Calculated properties

Mo(CO)6 adsorbed on Si(100)-(2×1), with one NH2 and one H on each dimer, and every NH2 on the same side of the row, coverage 0.85 per nm², intact
functional: r2SCAN+rVV10
Q_Bader(adsorbate), net: -0.07 e
adsorption-induced vacuum level shift: 0.00 eV